Crystal	Case	Theory	Remark	Thermochemical threshold energy at 0 K [eV]
gas-phase dissociative electron attachment e⁻ + Ge(CH2Ph)Cl3 → GeCl3 + CH2Ph⁻	-	PBE0-D3(BJ)//ωB97X-D3(BJ)	not checked against measurements	1.92
the gas-phase dissociative ionization e⁻ + ZrPhCl3 → ZrPhCl2⁺ (rearranged) + Cl + 2 e⁻	-	r²SCAN-D4//ωB97X-D3(BJ)	not checked against measurements	11.73
the gas-phase dissociative ionization e⁻ + CF3CH2CH3 → CF3CH2CH2 + H⁺ + 2 e⁻	parent molecule: 1,1,1-trifluoropropane	r²SCAN-D4//ωB97X-D3(BJ)	-	17.73
gas-phase dissociative ionization e⁻ + TaCl4(OEt) → TaCl3(OEt)⁺ + Cl + 2 e⁻	-	ωB97M-V//ωB97X-D3(BJ)	not checked against measurements	10.25